Computed values

- Sr4SeS3 (C2/m), interstitial Sr, in the growth that favours it most: r²SCAN+rVV10 with HSE06 band edges (remark: further charges may be stable) formation energy with Fermi level in mid gap 2.06 eV
- defect chalcopyrite CdAl2Te4 (I-4, tetragonal), silicon-for-aluminum substitution, Wyckoff position 2b at (0, 0, 0.5), most favourable chemical potential limit for the defect: r²SCAN+rVV10 with HSE06 band edges formation energy with Fermi level in mid gap 0.70 eV
- MgSnAsP (I212121, orthorhombic), vacant phosphorus site, optimal growth conditions for forming the defect: r²SCAN+rVV10 with HSE06 band edges formation energy with Fermi level in mid gap 1.89 eV
- pyrochlore La2Hf2O7 (Fd-3m), Mg on La's site, in the growth that favours it most: r²SCAN with HSE06 band edges formation energy with Fermi level in mid gap 0.07 eV
- Ca3Ge2As4 (P21/c, monoclinic), vacant calcium site, 4e site at (0.26, 0.06, 0.51), most favorable growth conditions for the defect: r²SCAN with HSE06 band edges (remark: further charges may be stable) formation energy with Fermi level in mid gap 1.54 eV
- α-HgS, interstitial hydrogen atom, optimal growth conditions for forming the defect: r²SCAN+rVV10 with HSE06 band edges formation energy with Fermi level in mid gap 1.08 eV
- BiVO4 (Pbcn, orthorhombic), vacant bismuth site, optimal growth conditions for forming the defect: r²SCAN with HSE06 band edges (remark: further charges may be stable) formation energy with Fermi level in mid gap 2.05 eV
- chalcopyrite CuGaS2, gallium self-interstitial, optimal growth conditions for forming the defect: r²SCAN with HSE06 band edges formation energy with Fermi level in mid gap 3.33 eV